Simulation summary

According to HSE, the (100) surface of Sc2O in I41/amd (10.9 Å film) has a N(E) within ~0.2 eV of E_F of 0.435 states/eV per atom. According to r²SCAN, the (001) surface plane of CuPdBiSe₃ in #19 (film thickness 13.3 Å) has a surface formation energy of 0.3 J m-2. According to HSE, Pd substituting for Au (site 2 of 2) in ScRhAu2 in I-4m2 (1 in 16) has a substitution energy E_sub of -0.2 eV. At the r²SCAN level, Ca substituting for Sr in rock-salt SrO in Fm-3m (1 in 16) shows a lattice constant a of 5.149 Å, an average distance from the dopant site to its 6 nearest neighbors of 2.507 Å and a ΔV/V (per-atom volumes) of -1.199 %. At the GGA-PBEsol level, a neutral vacant indium site in In₃GaAl₂N₆ in #146 (24-atom simulation cell, with respect to the elemental phases) shows a ΔE_f of 6.2 eV. According to HISS, AgZn₂AlSe₄ in #121 has a calculated minimum direct band gap of 2.611 eV and a m_h* (harmonic average over directions) of 0.455 m_0. According to r2SCAN+SOC, the (110) surface plane of WRu₂Zn in #225 (film thickness 8.6 Å) has a surface formation energy of 2.7 J m-2. At the r²SCAN level, the (110) surface plane of α-CV₂ (film thickness 7.1 Å) shows a work function φ of 3.1 eV. According to GGA-PBEsol, Sr₅Ta₃SbO₁₅ in #156 has a formation energy of -2.9 eV/atom. According to r²SCAN, a cobalt dopant on an iron site (next to 8 Fe) in Fe₆Si in #166 (site fraction 1/24) has a N(E) within ~0.4 eV of E_F of 0.577 states/eV per atom, a spin polarization near E_F of -36.66 %, a total spin magnetic moment of the cell of 58.82 Bohr magnetons and a highest spin magnetic moment among all atomic sites of 2.736 Bohr magnetons. At the HSE level, the (100) surface plane of beta-ZrSi (film thickness 9.3 Å) (remark: doubtful: it includes the strain energy of another functional's geometry) shows a surface formation energy of 2.5 J m-2. At the MACE-MPA-0 (machine-learned potential) level, a neutral C interstitial in WPtAl in I-4m2 (24-atom cell, from the pure elements) shows a ΔE_f of 0.7 eV. At the WC level, the (100) surface of TiRhCu2 in I4/mmm (5.3 Å film) shows a N(E) within ~0.2 eV of E_F of 0.771 states/eV per atom. At the r2SCAN+rVV10 level, Bi3GaS3TeSe2 in Pm shows an average electron effective mass of 0.34 m_0. At the SCAN+rVV10 level, Ga substituting for Sn (site 2 of 3) in Mg4Pd2Sn5 in P2/m (1 in 15) shows a N(E) within ~0.4 eV of E_F of 0.354 states/eV per atom. At the r²SCAN level, Ag₂ZnCoTeO₆ in #5 shows a magnetic moment of 0.3 μ_B/atom.